Computed values

r²SCAN+rVV10 gives MnSb(10-10) [P63/mmc] on top of RbF(100) [Fm-3m] a shortest film–substrate distance of 2.99 Å and an interfacial dipole shift of 0.90 eV.